Computed values

1. Ca2Mg3Zn (P63/mmc), (10-10) surface, 5.3 Å film: LDA E_vac − EF 2.95 eV
2. rhombohedral lanthanum cobalt manganite(11-20) surface, 8.2 Å thick layer: GGA-PBEsol E_vac − EF 4.62 eV
3. Sr8Ag(001) surface (I4/mmm, #139), 6.6 Å thick layer: WC E_vac − EF 1.32 eV
4. LaAuIn, (001) film, about 12 Å thick (on the ordered crystal's own axes): GGA-PBEsol E_vac − EF 3.09 eV